Calculated properties

With r2SCAN+U, we obtain for K2WF7 (space group P1) (element: K) a calculated band gap after filling with potassium of 4.11 eV.
With r2SCAN, we obtain for Na2Pd2Sn (space group P-3m1) a total magnetic moment per atom of 0.00 Bohr magnetons per atom.
Calculations on ScAl2 (space group P6/mmm) with r2SCAN, harmonic yield a lowest zone-center optical phonon frequency from r2SCAN (imaginary modes shown as negative) of 149 cm-1, a highest zone-centre mode frequency from r²SCAN, neglecting LO–TO splitting of 382 cm-1, a r2SCAN minimum phonon frequency ω_min over cell-doubling modes (< 0 if imaginary) of 79 cm-1, a r2SCAN most negative phonon frequency (0 if no imaginary modes) of 0 cm-1, an ω_max (r2SCAN) of 409 cm-1 and a mean vibrational frequency from the r²SCAN functional of 240 cm-1.
With r2SCAN+U, we obtain for FeV2SbO8 (space group P1) a ΔE_f of -2.06 eV atom⁻¹.
With r2SCAN+rVV10, we obtain for TlMgCl3 (space group Pm-3m) a calculated lowest direct bandgap of 4.72 eV.
Calculations on AuPO4 (space group C2/c) with r2SCAN yield a total magnetic moment per atom of 0.00 Bohr magnetons per atom.
Calculations on FeTiO3 (space group Pna21) with r2SCAN+U yield a ΔE_f of -2.54 eV atom⁻¹. As measured, FeTiO3 (trigonal, R-3) has a formation enthalpy of -1237.6 kJ/mol (298 K).
With r2SCAN+U, we obtain for MgZnFe4O8 (space group R3m) a ΔE_f of -1.90 eV atom⁻¹.
Calculations on Cr2TiO6 (space group C2/c) with PBE yield a calculated band-gap energy of 0.00 eV.
Calculations on LuIr3B2 (space group P6/mmm) with r2SCAN yield a modulus of rigidity (G) of 135 GPa and a Young's modulus E of 347 GPa.
With r2SCAN, we obtain for TiRuO4 (space group I41md) a density ρ of 5.59 g/cm^3, an energy relative to competing phases of 44 meV per atom, an atomization energy per atom of 5.94 eV atom⁻¹ and a N(E_F) of 0.08 per eV per atom.
With PBE, we obtain for Re11Pd2Al7 (space group P4/mmm) a density ρ of 14.08 g/cm^3 and a N(E_F) of 0.49 per eV per atom.
With r2SCAN, we obtain for KHgPb (space group P63/mmc) a ΔE_f of -0.20 eV atom⁻¹.
Calculations on LuBi2O4I (space group P4/mmm) with HSE06 yield a calculated lowest direct bandgap of 2.92 eV.
Calculations on Fe5(OH)3F7 (space group Cm) with r2SCAN+U (remark: the magnetic order is undecided) yield a total magnetic moment per atom of 0.22 Bohr magnetons per atom.
Calculations on W3Si6C6N14 (space group P-62m) (without spin polarization) with r2SCAN+rVV10 yield a calculated band-gap energy of 0.50 eV.